Simulation summary

Calculations on Ta3Nb2(001) (C2/m, monoclinic) (thickness t = 5.1 Å) with GGA-PBEsol yield a DOS within ~0.2 eV of EF of 1.074 states/eV per atom.
With RPBE, we obtain for the (111) surface of YSn3 (Pm-3m) (5.3 Å film) (remark: doubtful) a DOS within ~0.2 eV of EF of 0.503 states/eV per atom.
Calculations on Ru2GaBi(001) (P2_1, monoclinic) (thickness t = 15.2 Å) with GGA-PBE yield a DOS within ~0.2 eV of EF of 0.930 states/eV per atom.
Calculations on a freestanding sheet of W4SeTe7 (Pm, monoclinic) (2 monolayers) with optB86b-vdW yield a DOS within ~0.2 eV of EF of 0.221 states/eV per atom.
Calculations on NaFeAs(100) (P4/nmm, tetragonal) (thickness t = 9.7 Å) with GGA-PBEsol (remark: doubtful) yield a DOS within ~0.2 eV of EF of 0.884 states/eV per atom.
With GGA-PBEsol, we obtain for C11b WSi2 a DOS within ~0.2 eV of EF of 0.088 states/eV per atom.
With GGA-PBEsol, we obtain for rock salt LaSe(110) (Fm-3m, cubic) (thickness t = 12.8 Å) a DOS within ~0.2 eV of EF of 0.612 states/eV per atom.
Calculations on the (11-20) surface of PdSe (P63/mmc) (5.7 Å film) with r²SCAN yield a DOS within ~0.2 eV of EF of 0.503 states/eV per atom.
Calculations on a (100) slab of NiPt (t_film ≈ 9 Å, surface ∥ parent {111}_cubic, outermost Pt → Pd) with BLYP yield a DOS within ~0.2 eV of EF of 1.531 states/eV per atom, a spin polarization near the Fermi level of -70.09 % and a largest on-site spin moment of 0.862 μB.
Calculations on S-phase MgCuAl2 with GGA-PBE yield a DOS within ~0.2 eV of EF of 0.263 states/eV per atom.
With GGA-PBE, we obtain for SrGa2Al2(010) (C2/m, monoclinic) (thickness t = 8.8 Å) (remark: doubtful) a DOS within ~0.2 eV of EF of 0.436 states/eV per atom.
With r²SCAN, we obtain for the (001) surface of AgCu (C2/m) (8.6 Å film) a DOS within ~0.2 eV of EF of 0.299 states/eV per atom.
Calculations on PtCuAl3 (P3m1, trigonal) with GGA-PBE yield a DOS within ~0.2 eV of EF of 0.206 states/eV per atom.
With r²SCAN, we obtain for the (111) surface of Fe3Ge (Pm-3m) (10.5 Å film) a DOS within ~0.2 eV of EF of 0.718 states/eV per atom, a spin polarization near the Fermi level of -26.27 % and a largest on-site spin moment of 2.811 μB.
With GGA-PBE, we obtain for IrPtSi2(010) (P2_1/m, monoclinic) (thickness t = 7.1 Å) a DOS within ~0.2 eV of EF of 0.443 states/eV per atom.
With vdW-DF2, we obtain for a (100) slab of TiSe (thickness ≈ 10 Å) a DOS within ~0.2 eV of EF of 0.798 states/eV per atom.